adsorbed CH$_3$CC on Mo(111) by rev-vdW-DF2 → shortest bond from adsorbate C to surface Mo 2.14 Å, longest C-C bond length within the adsorbate 1.53 Å, longest C-H bond length within the adsorbate 1.14 Å